Simulation summary

PET-OMat-S (machine-learned potential) run on intermetallic Ti₂NbPd (space group P4/mmm) finished: elastic constant C44 = 56.27 GPa, νH = 0.371, aggregate compressional wave velocity VP = 5.175 km/s, transverse wave speed cT in a polycrystalline solid = 2.345 km/s, elastic-constant Debye temperature TD = 308.5 K
PET-OMAD-S (machine-learned potential) run on BaZrP2 (space group R-3m) finished: elastic constant C44 = 59.94 GPa, νH = 0.262, aggregate compressional wave velocity VP = 5.113 km/s, transverse wave speed cT in a polycrystalline solid = 2.903 km/s, elastic-constant Debye temperature TD = 332.7 K
PET-OMat-S (machine-learned potential) run on SrAgIn2Sn (space group I4mm) finished: elastic constant C44 = 19.17 GPa, νH = 0.306, aggregate compressional wave velocity VP = 3.149 km/s, transverse wave speed cT in a polycrystalline solid = 1.665 km/s, elastic-constant Debye temperature TD = 182.8 K
r2SCAN run on rock-salt AmAs finished: elastic constant C44 = 26.88 GPa, maximum site-projected spin moment = 6.056 μ_B, νH = 0.229, aggregate compressional wave velocity VP = 3.413 km/s, transverse wave speed cT in a polycrystalline solid = 2.023 km/s, elastic-constant Debye temperature TD = 223.7 K
PET-OMat-S (machine-learned potential) run on intermetallic TaCoAl₂ (space group P4/mmm) finished: elastic constant C44 = 122.6 GPa, νH = 0.269, aggregate compressional wave velocity VP = 5.703 km/s, transverse wave speed cT in a polycrystalline solid = 3.205 km/s, elastic-constant Debye temperature TD = 439.1 K
MACE-MPA-0 (machine-learned potential) run on intermetallic CoNiCu₂ (space group P3m1) finished: elastic constant C44 = 51.17 GPa, νH = 0.320, aggregate compressional wave velocity VP = 5.281 km/s, transverse wave speed cT in a polycrystalline solid = 2.719 km/s, elastic-constant Debye temperature TD = 402.1 K
r2SCAN run on lithium yttrium sulfide (LiYS₂) (space group I4₁/amd) finished: elastic constant C44 = 34.40 GPa, νH = 0.223, aggregate compressional wave velocity VP = 5.845 km/s, transverse wave speed cT in a polycrystalline solid = 3.491 km/s, elastic-constant Debye temperature TD = 419.6 K
PET-OMAD-S (machine-learned potential) run on Sc9ZrIn2 (space group P4/mmm) finished: elastic constant C44 = 48.46 GPa, νH = 0.232
SevenNet-0 (machine-learned potential) run on CaCuAs (space group P-6m2) finished: elastic constant C44 = 17.18 GPa, νH = 0.335, aggregate compressional wave velocity VP = 4.532 km/s, transverse wave speed cT in a polycrystalline solid = 2.259 km/s, elastic-constant Debye temperature TD = 275.9 K
SevenNet-0 (machine-learned potential) run on Y3IrCu2Al3 (space group P-62m) finished: elastic constant C44 = 22.50 GPa, maximum phonon frequency at Γ (simulation cell) = 298.9 1/cm, νH = 0.385, aggregate compressional wave velocity VP = 4.313 km/s, transverse wave speed cT in a polycrystalline solid = 1.865 km/s, elastic-constant Debye temperature TD = 233.1 K
PET-OMat-S (machine-learned potential) run on barium hafnium manganese oxide (Ba₃Hf₂MnO₉) (space group P3̄m1) finished: elastic constant C44 = 102.9 GPa, νH = 0.227, aggregate compressional wave velocity VP = 6.132 km/s, transverse wave speed cT in a polycrystalline solid = 3.644 km/s, elastic-constant Debye temperature TD = 499.4 K
PET-MAD-S 1.6 (machine-learned potential) run on hafnium niobium tungsten carbide (HfNbWC₃) (space group P3m1) finished: elastic constant C44 = 202.7 GPa, νH = 0.255, aggregate compressional wave velocity VP = 6.332 km/s, transverse wave speed cT in a polycrystalline solid = 3.631 km/s, elastic-constant Debye temperature TD = 535.5 K